DFT results

A Ga atom (bonded to 4 O; 3.85 Å from the defect) at an O vacancy (charge +2; the missing O was bonded to 2 In and 2 Zn; nearest metals Zn at 2.5 Å, Zn at 2.5 Å, In at 2.5 Å, In at 3.0 Å and Zn at 3.1 Å) in amorphous In-Ga-Zn-O (In:Ga:Zn = 2:1:3) was studied in r2SCAN (remark: such values missed their lab check; a learned potential made the glass), where its NQCC C_Q for Ga-71 equals -9.2 MHz and its η (EFG) equals 0.67.

Within rev-vdW-DF2//r²SCAN+rVV10, the reaction Hf(NMe2)4 → C8H23HfN4* + H* (by C-H scission; Hf(NMe2)4 = tetrakis(dimethylamido)hafnium) at a full inhibitor layer of butanoic acid (bound by nPrCOOH → C4H7O2* + ½ H2; 6.3 per nm²), less one molecule per cell, on clean ruthenium (0001) surface (slab cell with a surface area of 1.57 nm²) (remark: not checked against measurements; a product has no bond to the surface, and might desorb) is found to have a ΔEr for forming the adsorbed products from the non-interacting reactants of 0.89 eV.

dissociative electron attachment to gas-phase LaCl3(AsH3) yielding Cl⁻ and LaCl2(AsH3) was studied in ωB97M-V//ωB97X-D3(BJ) (remark: not checked against measurements), where its thermochemical threshold at 0 K equals 1.99 eV.

Si (silicon) in #227 (equitriaxial tensile stress state) was studied in r2SCAN (remark: on a coarse k-mesh that may miss the band edges), where its band-gap energy at the highest point of the r2SCAN stress–strain curve equals 0.00 eV.

Within r²SCAN+rVV10, the reaction [C4H9S]* + HfCl4 → Cl* + [C4H9S]HfCl3 at a full inhibitor layer of butanethiol (bound by BuSH → C4H9S* + ½ H2; 6.1 per nm²), less one molecule per cell, on clean cobalt (0001) surface (slab cell with a surface area of 1.47 nm²) (remark: not checked against measurements; the separated products may be too high) is found to have a ΔEr for non-interacting reactants going to non-interacting products of 1.20 eV.

Within r²SCAN + SOC + Boltzmann transport with a constant mean free path, Ca1 Hg1 Pb1 in #194 (r2SCAN-relaxed structure) (remark: not checked against measurements) is found to have a three-axis average of the transverse orbital MR at a field-mean free path product of 100 T nm of 1.6 %, a three-axis average of the transverse orbital MR at a field-mean free path product of 1000 T nm of 52 %, an orbital contribution to the longitudinal magnetoresistance at Bλ = 100 T nm, averaged over x, y and z of 0.28 % and an orbital contribution to the longitudinal magnetoresistance at Bλ = 1000 T nm, averaged over x, y and z of 6.7 %.

Al0.67Sc0.33N:Ga (16.7 cat%), layered hexagonal structure with the layers fixed flat (Al24Sc16Ga8N48 SQS supercell, one configuration, coherent with wurtzite (0001) at +1% biaxial strain) was studied in r2SCAN (remark: not checked against measurements), where its energy relative to the wurtzite film equals 217.1 meV per formula unit.

the prereaction complex for HF(g) + Si(NH2)4(g) → NH3(g) + SiF(NH2)3(g) (singlet; second reactant: a molecular model of an amino group; surface modeled: silicon nitride) was studied in PBE0-D3(BJ)//ωB97X-D3(BJ) (remark: not checked against measurements), where its H_rel (298 K, separated reactants as zero) equals -54.4 kJ/mol.

Within dielectric-dependent range-separated hybrid r²SCAN, a lateral Se divacancy within one Se sublayer of suspended monolayer InSe (remark: such values missed their lab check) is found to have a charge-state transition level (0/−) referenced to the VBM of 2.13 eV, a charge-state transition level (0/−) under the CBM of 1.04 eV, a (0/-1) transition level referenced to vacuum of -4.81 eV, a charge-state transition level (−/2−) referenced to the VBM of 3.02 eV, a charge-state transition level (−/2−) under the CBM of 0.16 eV and a (-1/-2) transition level referenced to vacuum of -3.93 eV.

Within r2SCAN, an In atom (bonded to 6 O; 3.97 Å from the defect) at an O vacancy holding two H (charge 0; as two H on metals; the missing O was bonded to 3 In and 1 Zn; nearest metals Zn at 2.1 Å, In at 2.2 Å, In at 2.3 Å, In at 2.5 Å and Zn at 3.1 Å) in amorphous In-Ga-Zn oxide (In:Ga:Zn = 4:2:3) (remark: not checked against measurements; a learned potential made the glass; with the core hole its sign may differ) is found to have an initial-state contribution to the In 1s binding energy shift from the average over In atoms in the defect-free film of -0.13 eV and an initial-state In 1s core-level binding energy shift relative to the same atom in the defect-free structure of 0.07 eV.

Cu at the Ni position (CuNi) in NiSi (nickel monosilicide) in #62 was studied in r2SCAN, where its QTAIM atomic charge q(Cu) equals -0.25 e, its Cu site moment, m(Cu) equals 0.0 μ_B, its trace of the relaxation volume tensor equals 2.6 Å^3, its closest Cu-Si contact equals 2.32 Å and its closest Cu-Ni contact equals 2.62 Å.

Within r²SCAN molecular dynamics, the recoil ejection of O from the surface of initially adsorbate-free W(110) slab with O added at an areal density of 1.2 nm⁻² (PKA: outermost O with 3 O–W bonds to the surface, direction: outward normal, cell: 0.85 nm², temperature: 0 K) (remark: this method missed its lab check on differences between elements' cohesive energies) is found to have a threshold energy for recoil ejection of 7.45 eV and a threshold recoil energy normalized to the frozen-atom removal energy of 1.02.

An O atom (neighbours Ga at 1.88 Å (which has 5 O), Ga at 1.89 Å (3 O), Ga at 1.95 Å (6 O); 3.36 Å from the defect) at an O vacancy (charge +1; the missing O was bonded to 2 Ga; nearest metals Ga at 1.9 Å, Ga at 2.9 Å, Ga at 3.1 Å, Ga at 3.4 Å and Ga at 3.5 Å) in amorphous Ga2O3 was studied in r2SCAN (remark: not checked against measurements; a learned potential made the glass; this form is never the stable one in HSE06), where its ¹⁷O Fermi contact term equals -47.0 MHz, its smallest-magnitude ¹⁷O A-tensor principal component equals -32.6 MHz, its ¹⁷O hyperfine tensor eigenvalue of second-largest magnitude equals -33.1 MHz and its principal value of A(¹⁷O) with the largest magnitude equals -75.4 MHz.

One CO molecule in non-crystalline SiBCN with 8 atom % H (represented by Si28B24N54C8H10) (at the minimum-energy site of one simulation cell, centre 3.14 Å from the closest atom of the guest-free glass, closest contact O···H = 2.79 Å) was studied in r²SCAN+rVV10 (remark: not checked against measurements; the glass is a bond-switching model; for the intact gas, which may also react with the glass), where its binding energy of the dissolved species in the host (free gas as zero, negative if bound) equals -0.43 eV and its solution-energy zero-point correction ΔE_ZPE equals 0.03 eV.

An In atom (bonded to 5 O at 2.03 to 2.26 Å) in amorphous In-Zn oxide (In:Zn = 1:3) (defect-free, quenched sample 3) was studied in HSE06 on r²SCAN geometries (remark: such values missed their lab check, which had only other elements; a learned potential made the glass), where its QCC C_Q for In-115 equals -308 MHz.

Within RPBE//rev-vdW-DF2, the reaction Rh(MeCp)(chd)* → Rh(chd)* + (MeCp)* on Rh(211) (chd: 1,3-cyclohexadiene) (remark: this method puts whole depositions too far uphill) is found to have an energy of reaction with all species adsorbed separately of -2.34 eV.

an adlayer of atomic Cl on Pt(111) (1.29 nm² cell) was studied in rev-vdW-DF2, where its surface work function at 0.8 adsorbates/nm² equals 5.82 eV, its mean Bader charge per adsorbate at 0.8 per nm² equals -0.27 e, its surface work function at 3.1 adsorbates/nm² equals 5.66 eV, its mean Bader charge per adsorbate at 3.1 per nm² equals -0.29 e, its surface work function at 4.7 adsorbates/nm² equals 5.95 eV and its mean Bader charge per adsorbate at 4.7 per nm² equals -0.29 e.

Within LDA, wurtzite Al0.67Sc0.33N carrying Ca on the cation sublattice at 2.08% site occupancy and O on the anion sublattice at 2.08% site occupancy (unstressed single-domain crystal, disorder represented by a single Al31Sc16CaN47O quasirandom cell) (remark: the same calculation in r2SCAN+rVV10 missed its lab check) is found to have a piezoelectric coefficient d33 of 40.2 pm/V, a piezoelectric coefficient d31 of -14.1 pm/V, a piezoelectric coefficient d15 of -2.6 pm/V and a clamped-film piezoelectric coefficient d33,f along c of 17.49 pm/V.

the aqueous cleavage of the Si-N bond of Si(OH)2-NH in the ring Si(OH)2NH(SiH2NH)3 (a cluster model of silicon nitride) by water (3 further explicit waters, in pure water, associative path) was studied in LC-ωPBE-D3(BJ)/SMD//B3LYP-D4 (remark: this method missed its lab check; the change with temperature is unreliable; a lower path may exist; ωB97M-V's Si-N barriers are far below those from measured etch rates), where its base-10 logarithm of the per-bond Eyring rate (s⁻¹) in neat water at 80 °C equals -1.1 and its base-10 logarithm of the per-bond Eyring rate (s⁻¹) in neat water at 160 °C equals -0.6.

an isolated slab with 12 metal-atom layers built from bulk ferroelectric Pca21 HfO2 in the (101) orientation (P ∥ c, 1×2 cell, 1 O²⁻ moved (P− face → P+ face) per 73 Å²) was studied in one-shot HSE06 on r²SCAN+rVV10 orbitals and geometries (remark: not checked against measurements; the k-mesh can miss a band edge), where its ionization potential E_vac − E_VBM at the positively polarized surface equals 7.57 eV, its ionization energy (IE) at the face with negative polarization charge equals 6.75 eV, its χ (P⁺ surface) equals 2.47 eV, its electron affinity (negative polarization face) equals 1.64 eV and its computed band gap (counting any surface states) equals 5.10 eV.

A gain peak (mostly the O-H stretch of weakly hydrogen-bonded OH bonded to Si) in the infrared difference spectrum (after less before, reacting groups only, field normal to the surface, 20 cm-1 line width) of the step O-H* + SiMe2(NMe2)2 → O-SiMe(NMe2)2* + CH4 on hydroxylated α-cristobalite SiO2(101) (single silanols, 4.9 OH/nm²) (A_cell = 1.6 nm²) was studied in r²SCAN+rVV10 (remark: such values missed their lab check in r2SCAN+rVV10; the product may have lower forms), where its wave number (harmonic) equals 3733 cm^-1.

Within r²SCAN-D4//ωB97X-D3(BJ), gaseous NFCl2 (name: dichlorofluoroamine) (remark: not checked against measurements) is found to have an adiabatic ionization energy (AIE) of 10.11 eV, a VEA of 0.69 eV and an EA_ad (anion is a loosely bound fragment complex) of 2.55 eV.

ThCr2Si2-type LaIr2Si2 (r2SCAN-relaxed structure) was studied in r²SCAN + Boltzmann transport with a constant relaxation time (remark: this method missed its lab check on Hall coefficients for a constant mean free path; so anisotropic that a polycrystal's value can lie far from the mean), where its low-field Hall coefficient R0 for H ∥ a at T = 295 K equals 4.86 ×10⁻¹⁰ m³/C, its low-field ordinary Hall coefficient RH at 295 K for B ∥ c equals 3.55 ×10⁻¹⁰ m³/C and its direction-averaged ordinary low-field Hall coefficient RH at 295 K (negative for electrons) equals 4.43 ×10⁻¹⁰ m³/C.

SiHCl3 on amorphous InGaZnO4 with 6.9 OH/nm² (coverage 0.86 per nm², reacted: split into SiHCl2 (on O) and Cl (on Ga), 1 Si-Cl bond opened) was studied in rev-vdW-DF2//r²SCAN+rVV10 (remark: not checked against measurements; one small patch, and a learned potential made the glass; the surface is metastable, as it has a lower form; other products may be lower), where its reactive adsorption energy from the gas (negative if exothermic) equals -1.91 eV.

An In atom (bonded to 6 O; 3.25 Å from the defect) at interstitial H (charge -1; as H on metal; nearest metals In at 1.8 Å, Zn at 2.0 Å, In at 2.8 Å, In at 2.9 Å and Ga at 2.9 Å) in amorphous In-Ga-Zn-O (In:Ga:Zn = 2:1:1) was studied in r2SCAN (remark: such values missed their lab check, which had only other elements; a learned potential made the glass; usually not the lowest form at this charge), where its QCC C_Q for In-115 equals 105 MHz and its η (EFG) equals 0.54.

Within PBEsol ΔSCF on r²SCAN+rVV10 geometries, a C atom (in C5H5Mg; bonded to H, 2 C and Mg; one of 5 alike) of the adsorbed product of the step O-H* + MgCp2 → O-Mg(C5H5)* + CpH on hydroxylated alpha-phase Al2O3 (0001) with 15.3 × 10¹⁴ bridging OH groups per cm² (coverage 0.73 × 10¹⁴ cm⁻²) (remark: not checked against measurements; the product may have lower forms) is found to have a ΔEB(C 1s) relative to C bound to H, 2 C and Mg in the free Mg(C5H5)2 molecule of -1.83 eV.

Within r²SCAN+rVV10, a rearranged form of amorphous Si3N4 with NH2 and NH, after adsorbing 1.7 HCl per nm² (1.16 nm² cell) (remark: a rebuilt layer, which a real surface needn't reach; one patch of a glass that a learned potential made) is found to have a mean QTAIM (Bader) atomic charge in the starting surface, surface N subsequently bonded to 1 added H of -2.39 e, a ⟨q_Bader⟩ after modification, surface N coordinated by 1 added H of -2.04 e, an avg. N-Si back bond length, surface before modification, intact bonds, surface N with 1 added H of 1.732 Å and a final mean length of surviving N–Si back bonds at surface N coordinated by 1 added H of 1.711 Å.

Within r²SCAN+rVV10//rev-vdW-DF2, SiHCH2CHCH2 dissociation into CH2CHCH2 and SiH on the Ni-terminated (100) surface of δ-Ni2Si (lattice axes b < a < c) (remark: not checked against measurements) is found to have an energy of reaction with all species adsorbed separately of 0.00 eV.

a substitutional fluorine impurity (F_O) in an amorphous oxide of In and Zn in the atomic ratio 1:2 (charge +1, as a fluoride ion, with F bonded to Zn at 1.96 Å, Zn at 2.07 Å, In at 2.44 Å) was studied in r2SCAN (remark: a learned potential made the glass), where its harmonic frequency of the defect's highest localized mode with the host clamped equals 375 cm^-1 and its q_Bader of that F equals -0.79 e.

Interstitial Al in cubic BAs in F-43m (charge +1, no free-carrier scattering) was studied in HSE06 (partly with r²SCAN force constants) + T-matrix and Boltzmann transport (remark: the same calculation in r2SCAN missed its lab check on dopants that give free carriers; rough, as its electronic state depends on the k-points; the force constants are rough), where its lattice contribution to the thermal conductivity at 300 K with 1 × 10¹⁷ defects per cm³ equals 1560 W/(m·K), its lattice component of the thermal conductivity at 300 K with 1 × 10¹⁸ defects per cm³ equals 1170 W/(m·K), its κL at 300 K with 1 × 10¹⁹ defects/cm³ equals 436 W/(m·K), its κ_latt(300 K) at a defect concentration of 1×10²⁰ cm⁻³ equals 134 W/(m·K) and its lattice part of the thermal conductivity at 300 K with 1 × 10²¹ defects per cm³ equals 58.4 W/(m·K).

the reaction cyclo[CH(SiCl2)CHCHCHCH]* → (Cp)* + SiCl2* on Si-terminated TaSi2(10-12) was studied in optB88-vdW//rev-vdW-DF2 (remark: the same calculation in rev-vdW-DF2 missed its lab check; no saddle was found on the path), where its barrier along the proposed path, relative to the adsorbed reactant equals 0.85 eV.

Within DD-RSH-CAM, P at the O position (PO) in cubic STO is found to have a d_min(P–O), q = +5 of 1.55 Å, a P dopant offset from the lattice site at q = +5 of 0.89 Å, a d_min(P–O), q = +3 of 1.63 Å, a P dopant offset from the lattice site at q = +3 of 0.76 Å, a d_min(P–Ti), q = -1 of 2.21 Å and a P dopant offset from the lattice site at q = -1 of 0.16 Å.